Calculated properties

hexagonal AgCo [No. 187], (11-20)-oriented surface, 6.8 Å film
functional: PBE
E_surf: 1.0 J/m²

hexagonal In2Pt3 [No. 194], (0001)-oriented surface, 6.9 Å film
functional: PET-OMat-S (machine-learned potential)
E_surf: 0.7 J/m²

naquite (FeSi), (001)-oriented surface, 8.9 Å film
functional: PBE
remark: doubtful
E_surf: 2.4 J/m²

In2CO [P3m1], (11-20) surface, 7.4 Å film
functional: MACE-MPA-0 (machine-learned potential)
E_surf: 0.9 J/m²

rhombohedral Ga2Li3 [No. 166], (0001)-oriented surface, 13.8 Å film
functional: WC
remark: doubtful: it includes the strain energy of another functional's geometry
E_surf: 1.9 J/m²

InGaNAs [P3m1], (11-20) surface, 3.7 Å film
functional: revPBE+D3(BJ)
remark: doubtful: it includes the strain energy of another functional's geometry
E_surf: 0.2 J/m²

hexagonal NbZr2HfN4 [No. 187], (11-20)-oriented surface, 4.6 Å film
functional: MACE-MPA-0 (machine-learned potential)
E_surf: 2.3 J/m²

Cu3Sn [P63/mmc], (0001) surface, 8.5 Å film
functional: rSCAN
remark: doubtful: it includes the strain energy of another functional's geometry
E_surf: 1.0 J/m²